cobalt digermanide [I4/mcm] was studied in DFT (r2SCAN) (remark: without LO-TO splitting), where its highest phonon wavenumber at q = 0 (without LO–TO splitting) equals 323 cm^-1.
CsW3Br3Cl4 [P-31c] was studied in r²SCAN+U+rVV10 (remark: without LO-TO splitting), where its highest phonon wavenumber at q = 0 (without LO–TO splitting) equals 327 cm^-1.
BeZnGe2As4 [I-4] was studied in DFT (r2SCAN) (remark: without LO-TO splitting), where its highest phonon wavenumber at q = 0 (without LO–TO splitting) equals 508 cm^-1.
Within DFT (r2SCAN), monoclinic LiYO2 [P21/c] (remark: without LO-TO splitting) is found to have a highest phonon wavenumber at q = 0 (without LO–TO splitting) of 635 cm^-1.
Ca3RuO6 [P21/c] was studied in DFT (r2SCAN) (remark: without LO-TO splitting), where its highest phonon wavenumber at q = 0 (without LO–TO splitting) equals 723 cm^-1.
6H-perovskite Ba3NiRu2O9 was studied in r²SCAN+U (remark: without LO-TO splitting), where its highest phonon wavenumber at q = 0 (without LO–TO splitting) equals 749 cm^-1.
Li2AgSb [F-43m] was studied in DFT (r2SCAN) (remark: without LO-TO splitting), where its highest phonon wavenumber at q = 0 (without LO–TO splitting) equals 304 cm^-1.
Within r²SCAN+rVV10, germanium difluoride [P212121] (remark: without LO-TO splitting) is found to have a highest phonon wavenumber at q = 0 (without LO–TO splitting) of 549 cm^-1.